Computed values

| Crystal | Symmetry | Theory | Average electronic part of the relative permittivity | Long-wavelength refractive index n∞ averaged over polarisation directions | Refractive index difference ne − no |
|---|---|---|---|---|---|
| As1 Br6 Cs1 Li2 | R-3 | GAM | 3.428 | 1.851 | -0.222 |